We ran DFT (r2SCAN) on Sc3SnB (space group Pm-3m) and found that its γ (most stable face and termination) is 1.02 J/m2 and its WF of the most easily formed facet in its most stable termination is 3.79 eV.
When ZrMnFe (space group Cmcm) is calculated with DFT (r2SCAN), the γ (most stable face and termination) is 1.73 J/m2 and the WF of the most easily formed facet in its most stable termination is 3.66 eV.
When CrB-type ScSi (space group Cmcm) is calculated with DFT (r2SCAN), the γ (most stable face and termination) is 1.21 J/m2 and the WF of the most easily formed facet in its most stable termination is 2.57 eV.
We ran DFT (r2SCAN) on Nb6AuIn (space group Pm-3) and found that its γ (most stable face and termination) is 1.33 J/m2 and its WF of the most easily formed facet in its most stable termination is 4.42 eV.
When Pd4Sn (space group Cmmm) is calculated with DFT (r2SCAN), the γ (most stable face and termination) is 0.96 J/m2 and the WF of the most easily formed facet in its most stable termination is 4.73 eV.
When Th3Al4 (space group Immm) is calculated with r²SCAN+rVV10, the γ (most stable face and termination) is 1.18 J/m2 and the WF of the most easily formed facet in its most stable termination is 2.74 eV.
When Ti3O (space group P-31c) is calculated with DFT (r2SCAN), the γ (most stable face and termination) is 1.75 J/m2 and the WF of the most easily formed facet in its most stable termination is 4.58 eV.
We ran rev-vdW-DF2 on AgSbTe (space group C2/m) and found that its γ (most stable face and termination) is 0.18 J/m2 and its WF of the most easily formed facet in its most stable termination is 4.61 eV.
We ran DFT (r2SCAN) on hexagonal Pd2Ge and found that its γ (most stable face and termination) is 1.20 J/m2 and its WF of the most easily formed facet in its most stable termination is 4.52 eV.
We ran DFT (r2SCAN) on Sc2CuSi (space group P2_1/m) and found that its γ (most stable face and termination) is 1.18 J/m2 and its WF of the most easily formed facet in its most stable termination is 3.05 eV.
When Y3CuO (space group Cmcm) is calculated with DFT (r2SCAN), the γ (most stable face and termination) is 1.00 J/m2 and the WF of the most easily formed facet in its most stable termination is 3.12 eV.
When Hf2CuAl3 (space group R-3m) is calculated with DFT (r2SCAN), the γ (most stable face and termination) is 1.54 J/m2 and the WF of the most easily formed facet in its most stable termination is 4.37 eV.